DFT results

SrCu2Al in R-3m by DFT-PBE → volume 21.6 Å³/atom
NaCaP in P-62m, #189 by DFT-PBE → net moment 0.00 μB/atom
HgZn4Te5 in I-4, #82 by DFT-HSE06 → calculated band gap 1.65 eV
CaMnF5 in C2/c, #15 by the learned potential PET-OMATPES (at r2SCAN+U+rVV10's structures) → height by a learned potential above the mixture, or above the other try 11 meV per atom, pressure by a learned potential at DFT's cell 0.9 GPa